Calculations on the gas-phase reaction CBr2I2⁻ → CBrI2⁻ + Br with ωB97M-V//ωB97X-D3(BJ) (remark: not checked against measurements) yield a dissociation energy at 0 K of 1.69 eV. Calculations on [Ga(H2PO4)(H2O)5]²⁺ dissolved in water (octahedral, singlet, ligand bound by 1 phosphoryl O, protonated at phosphoryl O ×2; ligand, in any protonation state: phosphate) with ωB97M-V/SMD//B3LYP-D4 with no outer waters yield an ε_HOMO of -11.264 eV, a LUMO energy level (E_LUMO, potentially a diffuse state) of 0.167 eV, an implicit solvation energy of -1068.1 kJ mol⁻¹ and a dipole moment μ about the centre of mass of 25.26 D. Calculations on the gas-phase reaction NbCl → Nb + Cl with a collision-limit estimate on PBE0-D3(BJ) (remark: not checked against measurements; spin-orbit coupling is treated only roughly) yield a log10 of an upper bound on the high-pressure rate constant in s⁻¹ at 200 °C of -32.7, a log10 of an upper bound on the high-pressure rate constant in s⁻¹ at 300 °C of -24.5 and a log10 of an upper bound on the high-pressure rate constant in s⁻¹ at 400 °C of -18.6. With LAK on r2SCAN geometries, we obtain for an O atom (bonded to 4 Zn at 1.95 to 2.14 Å) in amorphous InGaZnO_x (In/Ga/Zn molar ratio 1/1/2) (pristine, quenched model 2) (remark: such values missed their lab check; a learned potential made the glass) an oxygen-17 quadrupolar coupling C_Q of 3.14 MHz. With PBEsol, we obtain for a Zn interstitial in 4H-SiC (in the lowest-energy configuration along its migration path) (remark: not checked against measurements) an algebraically smallest eigenvalue of P_ij, the elastic dipole tensor, in the +2 charge state with E_F at the valence-band edge (positive if the crystal expands) of 11.1 eV, an intermediate principal value of the elastic dipole tensor (positive = expansive) for charge state +2, Fermi level at the VBM of 20.3 eV and a largest principal value of the elastic dipole tensor in charge state +2 with the Fermi level at the VBM (positive for lattice expansion) of 20.3 eV. Calculations on the C6H6 adlayer on the Al-terminated Al3Ti(110) surface (supercell area of 1.87 nm²) with rev-vdW-DF2 (remark: not checked against measurements; a forced packing, past saturation) yield an integral adsorption energy per adsorbate at 3.2 nm⁻² (negative if bound) of 0.25 eV. Calculations on an F atom (bonded to Mo, and to Ti of the surface; one of 3 alike) of intact adsorbed MoF6 on bare C54-TiSi2(001) (coverage 0.64 per nm²) with r2SCAN ΔSCF on r2SCAN+rVV10 geometries (remark: its lab check passed, but had no case like this; the thin slab distorts; the surface is metastable, as it has a lower form; partly dissociated, with a bond stretched by over 18%; at best metastable, as a reacted form is lower; a bond of the surface opens) yield a F 1s BE (vs. E_F, one-point calibration to experiment) of 684.17 eV. Calculations on an O atom (bonded to 1 In and 2 Ga at 1.84 to 2.35 Å) in amorphous In-Ga-Zn oxide (In:Ga:Zn = 1:3:2) (defect-free, quenched sample 7) with LAK on r2SCAN geometries (remark: such values missed their lab check; a learned potential made the glass) yield an oxygen-17 quadrupolar coupling C_Q of 5.71 MHz. With ωB97M-V/SMD//B3LYP-D4 with 12 explicit outer waters plus a DLPNO-CCSD(T) correction found without them, we obtain for the formation of [Co(HPO4)(H2O)5]⁺ and H2O from [Co(H2O)6]³⁺ and HPO4²⁻ in aqueous solution (ligand, in any protonation state: phosphate) (remark: the same calculation in ωB97M-V/SMD missed its lab check; the method's mean absolute error on like measurements is 2.3 log units) a decadic logarithm of the complexation constant at 25 °C of 11.6. Calculations on an In atom (bonded to 6 O; 3.94 Å from the defect) at an O vacancy (charge +2; the missing O was bonded to 2 Ga and 1 Zn; nearest metals Ga at 2.1 Å, Ga at 2.7 Å, Zn at 2.7 Å, Ga at 3.4 Å and Zn at 3.9 Å) in amorphous InGaZnO4 (cooled at 270 K/ps) with r2SCAN (remark: such values missed their lab check, which had only other elements; a learned potential made the glass) yield a C_Q(¹¹⁵In) of 244 MHz and an EFG tensor asymmetry of 0.62. With DD-PBE0, we obtain for hydrogen interstitial (H_i) in a-In-Ga-Zn-O with In:Ga:Zn = 4:2:3 (168-atom cell, configuration 3, Fermi energy at the conduction band edge, ½H2 reference) (remark: a learned potential made the glass; the activation energy is too high, to judge by measurements; corrected for the glass's own relaxation) an E_f + E_m (lowest formation energy, long-range migration barrier), q = +1 of 0.47 eV. Calculations on the (332)[1-10] symmetric tilt grain boundary in C11b WSi2 with r2SCAN yield a maximum interstitial hole radius (hole center to nearest nucleus) of 2.15 Å.